| Formula | Space group | Case | Method | Remark | Result |
|---|---|---|---|---|---|
| monoclinic zirconium oxide | #14 | O vacancy next to H in an interstitial position, charge -2, spin 1/2, on the O site with 4 Zr at a mean 2.21 Å, about C1 symmetry, nucleus: Zr with 1 H at 1.98 Å and 6 O at 2.12 to 2.31 Å, 3.28 Å from the atom with the most spin | HSE | not checked against measurements | quadrupole coupling eQVzz/h of ⁹¹Zr -15.5 MHz; field-gradient asymmetry η 0.59 |
| ordered Hf0.5Zr0.5O2 | #7 | La substituting for Hf, polar orthorhombic phase, Hf and Zr in alternate (001) planes, charge 0, spin 1/2, about C1 symmetry, nucleus: Zr with 7 O at 2.05 to 2.23 Å, 3.18 Å from the atom with the most spin | DD-PBE0 on HSE06 geometries | a lower, rearranged state exists; the defect's images may have set the spin's place | quadrupole coupling eQVzz/h of ⁹¹Zr 18.2 MHz; net spin on the atom (in its Voronoi cell) -0.006 electrons |